Computed values

Compound & Space group & Theory & Result \\
\hline
Mg₅Ag₄Zn₂ & No. 2 & r²SCAN & C44 37.7 GPa; C55 52.2 GPa; C66 14.7 GPa; C14 13.4 GPa; C15 -0.7 GPa; C16 0.9 GPa \\
Pd14PtBi & Amm2 & r²SCAN & site-resolved magnetic moment (Pt) 0.20 Bohr magnetons \\
Y₉InSi₃S₂₁ & No. 146 & r²SCAN & CBM effective mass 0.95 m_e \\
Sr₂In₇Si & No. 115 & r²SCAN & worst-axis ρ0λ 143 ×10⁻¹⁶ Ω m² \\
Rb₂AgCrS₄ & No. 70 & r2SCAN+rVV10 & maximum spin moment within an atomic sphere 1.08 Bohr magnetons \\
Tl₂CeSb₂S₆ & No. 12 & HSE & calculated electronic band gap 1.54 eV \\
BaThBr₆ & No. 51 & r2SCAN+rVV10 & average QTAIM atomic volume of Ba 26.3 Å^3; average QTAIM atomic volume of Th 20.8 Å^3; average QTAIM atomic volume of Br 33.5 Å^3 \\
YPt3Ga4 & P4/mmm & r²SCAN & C11 146 GPa; C12 118 GPa; C13 132 GPa; C33 176 GPa; C44 35.3 GPa; C66 28.0 GPa \\
YPuS₃ & No. 62 & r2SCAN shifted to the HSE06 gap & index of refraction for a-polarized light (589 nm) 2.31; refractive index nb at 589 nm 2.68; refractive index n in the crystallographic c direction at λ = 589 nm 2.80 \\
NiPt₂Te₆ & No. 12 & r2SCAN+rVV10 & Bader partial charge averaged over Ni sites 0.10 e; Bader partial charge averaged over Pt sites -0.43 e; Bader partial charge averaged over Te sites 0.13 e \\
Rb₂Cd₃Br₈ & No. 12 & r2SCAN+rVV10 & average QTAIM atomic volume of Rb 28.6 Å^3; average QTAIM atomic volume of Cd 17.1 Å^3; average QTAIM atomic volume of Br 38.8 Å^3 \\
V₃Fe₄Ga & No. 166 & r²SCAN & number of 4p electrons per gallium atom in filled states 3.0; occupied Ga 4p band center relative to the Fermi level -3.66 eV \\